We ran HSE06 on antisite Zn on the Ga sublattice in monoclinic indium gallium zinc oxide (InGaZnO4) (space group P2/m) (Ga and Zn ordered in rows, charge +1, spin 1, about Cs symmetry, nucleus: Zn with 4 O at 1.94 to 1.99 Å, 2.47 Å from the atom with the most spin, mean of 2 alike) (remark: the isotropic part lacks core polarization) and found that its ⁶⁷Zn A-tensor principal value closest to zero is -9.70 MHz, its ⁶⁷Zn HFC tensor eigenvalue of intermediate magnitude is -13.9 MHz and its ⁶⁷Zn principal hyperfine coupling constant (largest in magnitude) is -14.2 MHz.
We ran HSE06 on a N atom occupying an O lattice site paired with a Cu atom occupying a Zn lattice site in zinc monoxide (ZnO) (charge +2, spin 1, about Cs symmetry, nucleus: Zn with 4 O at 1.92 to 2.11 Å, 2.72 Å from the atom with the most spin, mean of 2 alike) (remark: the isotropic part lacks core polarization) and found that its ⁶⁷Zn A-tensor principal value closest to zero is 1.45 MHz, its ⁶⁷Zn HFC tensor eigenvalue of intermediate magnitude is 2.06 MHz and its ⁶⁷Zn principal hyperfine coupling constant (largest in magnitude) is 3.65 MHz.